- PtAgCu3 (R3m): DFT (PBEsol) calculated E_g 0.0 eV
- KHCl2 (R-3m): WC average electron effective mass 0.51 m_e
- WNi4 (I4/mmm): LAK net magnetic moment μ 0.6 μB per atom
- CsTaOBr2Cl2 (C2): DFT (r2SCAN) average electronic part of the relative permittivity 3.491, orientationally averaged refractive index in the long-wavelength limit 1.868
- cubic BaZrO3 (Pm-3m), +3% shear strain between [110] and [001]: r2SCAN+D3(BJ)-ATM calculated E_g 3.6 eV; vs measured: unstrained BaZrO3 (cubic perovskite, Pm-3m): band gap = 5.3 eV
- TaTiMo2 (Cmmm): EAM (force field) (remark: without LO-TO splitting) highest optical phonon frequency at Γ 273 cm-1
- KRb2Cu3P2 (R-3m): DFT (r2SCAN) enthalpy of formation -0.4 eV per atom
- alpha-PtO2 (P63mc), +2% biaxial strain in the (0001) plane: rev-vdW-DF2 energy relative to the unstrained structure 11.74 meV/atom, average in-plane stress (tensile positive) 7.959 GPa
- ZnSe (R3m), +2% biaxial strain in the (0001) plane: LC-ωPBE calculated E_g 7.0 eV; vs measured: unstrained ZnSe (F-43m): band gap = 2.67 eV (300 K, direct)
- Al5P3Bi2 (R3m): DFT (r2SCAN) V/N 25 Å³/atom
- Ir5Al4Ge (P4/mmm), -1% uniaxial strain along [110]: DFT (r2SCAN) V/N 14 Å³/atom
- Tl2HSBr (P21/m), +2% uniaxial strain along [100]: DFT (PBEsol) lowest zone-center optical phonon frequency (negative if imaginary) 25.82 cm-1, average electronic part of the relative permittivity 7.067, orientationally averaged refractive index in the long-wavelength limit 2.658